Computed values

At the r2SCAN level, monoclinic Cd₄HgO₅ [C2/m] shows a mean atomic volume of 13.4 Å³ per atom. According to r2SCAN, monoclinic Al₂GeIn₂MgS₈ [Cm] has a unit-cell parameter a of 12.73 Å, a lattice constant b of 7.488 Å, a unit-cell parameter c of 7.446 Å, a mass per unit volume of 3.607 g/cm3, an average nearest-neighbor distance of 2.396 Å and a β angle of the conventional unit cell of 124.3 deg. At the LDA level, B2 TiPd [Pm-3m] (at 5 GPa) shows an electronic density of states near the Fermi level (within about 0.2 eV) of 1.472 states/eV per atom and a mean Fermi velocity ⟨vF⟩ of 3.792 10⁵ m/s. According to EV93, cubic FeZn₆ [Fm3̄m] has an electronic density of states near the Fermi level (within about 0.2 eV) of 0.253 states/eV per atom and a spin polarization P close to the Fermi level of 42.01 %. At the r2SCAN level, monoclinic Mo₃Se₆TaTe₂ [Cm] (remark: doubtful: it includes the strain energy of another functional's geometry) shows an E_form of -0.65 eV/atom. At the TASK level, CsAgPtF6 [P312] (on the lattice of RbAgPtF6) (remark: doubtful) shows a CBM effective mass of 4.13 m_e. According to r2SCAN, monoclinic S₃Se₃Sn₄Zn₂ [C2/m] (pressure: 1.5 GPa) has a mean atomic volume of 22.8 Å³ per atom. At the rev-vdW-DF2+U+SOC level, trigonal MnNiO₈Te₂ [P3̄m1] shows a magnetic moment of 0.25 μB per atom. At the B1WC level, Ba2Sr2Se3Te [I4/mmm] shows a calculated direct band gap of 2.698 eV. At the r2SCAN+SOC level, hexagonal GeNTi₂ [P6₃/mmc] shows an electronic density of states near the Fermi level (within about 0.2 eV) of 0.505 states/eV per atom. According to PBEsol+DMFT, cubic H₆Rb₃Rh [Fm3̄m] has a largest lasting magnetic moment of any d shell in the paramagnetic regime of 0.000 Bohr magnetons and a largest instantaneous d-shell magnetic moment of 1.056 Bohr magnetons. At the LDA level, orthorhombic AsBi₃Ga₃In [Amm2] shows a mean atomic volume of 29.7 Å³ per atom.